Calculated properties

With ωB97M-V//ωB97X-D3(BJ), we obtain for the abstraction reaction NbI₅ + SiCl₃ → NbI₄ + SiCl₃I in the gas phase (remark: this method missed its lab check on transition metals' reaction enthalpies) a 298 K reaction enthalpy of -209.2 kJ mol⁻¹, a reaction Gibbs energy Δ_rG at 100 °C and 1 bar of -206.9 kJ mol⁻¹, a reaction Gibbs energy Δ_rG at 200 °C and 1 bar of -206.4 kJ mol⁻¹, a reaction Gibbs energy Δ_rG at 300 °C and 1 bar of -205.8 kJ mol⁻¹ and a reaction Gibbs energy Δ_rG at 400 °C and 1 bar of -205.2 kJ mol⁻¹.
With CCSD(T)//ωB97X-D3(BJ), we obtain for the gas-phase reaction Ta(CH₃)₃Cl₂ + CH₃OH → Ta(CH₃O)(CH₃)₂Cl₂ + CH₄ (remark: the same calculation in ωB97M-V missed its lab check on transition metals' reaction enthalpies) a 298 K reaction enthalpy of -181.2 kJ mol⁻¹.
Calculations on the reaction of ZrF₄ with SiH₂Cl₂ to form Zr(SiHCl₂)F₃ and HF in the gas phase with CCSD(T)//ωB97X-D3(BJ) (remark: not checked against measurements; an atom bridges the metal and another atom in the product) yield a 298 K reaction enthalpy of 216.8 kJ mol⁻¹.
With PW6B95-D3(BJ)//ωB97X-D3(BJ), we obtain for the gas-phase reaction Ta(CH₃)₃Cl₂ + HI → Ta(CH₃)₂Cl₂I + CH₄ (remark: the same calculation in ωB97M-V missed its lab check on transition metals' reaction enthalpies) a 298 K reaction enthalpy of -146.6 kJ mol⁻¹.